Experiment gives unstrained AlAs (F-43m) a longitudinal speed of sound of 5.7 km/s (approximate, derived from GaAs/AlAs superlattice line frequencies with elastic model, along growth axis, Raman folded acoustic phonons). Experiment gives unstrained AlAs (zincblende, F-43m) a Poisson's ratio of 0.26.
Q: What does PBE give for WZ aluminium arsenide (lattice fixed to that of GaAs)?
A: The c13 is 27.57 GPa, the c33 is 134.6 GPa, the c44 is 31.62 GPa, the Poisson's ratio from the Hill-averaged bulk and shear moduli is 0.246, the longitudinal acoustic velocity (polycrystalline average) is 5.675 km/s and the transverse elastic wave velocity in the polycrystal is 3.292 km/s.

Task: estimate the PBE result for Al3GaS6 (R3, #146).
Answer: c13 50.06 GPa, c33 168.9 GPa, c44 38.35 GPa, Poisson's ratio from the Hill-averaged bulk and shear moduli 0.287, longitudinal acoustic velocity (polycrystalline average) 6.950 km/s and transverse elastic wave velocity in the polycrystal 3.797 km/s